Simulation summary

r2SCAN+rVV10 predicts that Pd(111)/La<sub>2</sub>O<sub>3</sub>(0001) has a spacing of 2.23 Å.